Computed values

antiperovskite Ca₃OPb was studied in MACE-MPA-0 (machine-learned potential), where its GH equals 40.09 GPa, its E_Hill equals 96.24 GPa, its elastic stiffness coefficient c11 equals 94.77 GPa, its elastic stiffness coefficient c12 equals 32.86 GPa, its elastic stiffness coefficient c44 equals 47.67 GPa and its Poisson's ratio from the Hill-averaged bulk and shear moduli equals 0.200. tetragonal AsIn₂Sb (space group P4̄m2, No. 115) was studied in PBE, where its ΔH_mix relative to InSb (F4̄3m) and InAs (F4̄3m) equals 21.02 meV per atom. Within PBEsol, Al substituting for Ni in CoPt2Ni (space group Pmmm) (25% Al) is found to have a cell parameter a of 2.690 angstrom, a lattice parameter b of 3.601 angstrom, a lattice parameter c of 5.376 angstrom, a mean dopant–neighbour distance over the 12 closest atoms of 2.659 angstrom and a relative change in volume per atom of 1.138 %. α-Ga2O3 (space group R-3c) was studied in rSCAN (remark: doubtful: it includes the strain energy of another functional's geometry), where its formation energy per atom equals -2.1 eV atom⁻¹. As measured, Ga2O3 (C2/m) has a formation enthalpy of -259.9 kcal/mol (298 K). the (100) monoclinic FeNi surface (space group C2/m, No. 12) (t_film = 16.4 Å) was studied in PET-OMat-S (machine-learned potential), where its γ_surf equals 2.0 J/m^2. the (100) monoclinic magnesium metasilicate surface (space group C2/m, No. 12) (t_film = 12.6 Å) was studied in PBE+D4, where its EA equals 3.3 eV. Within PBE+D3(BJ), substitutional antimony on the magnesium site (SbMg) in monoclinic H₄MgO₄Zn (space group C2/m, No. 12) (on 1 of 4 sublattice sites) is found to have a calculated widest band gap in the vicinity of the Fermi level of 1.804 eV and a calculated highest occupied to lowest unoccupied eigenvalue gap of 0.000 eV. Within PBEsol, Pb4CdSe5 (space group I4/mmm) is found to have a calculated highest occupied to lowest unoccupied eigenvalue gap of 0.159 eV.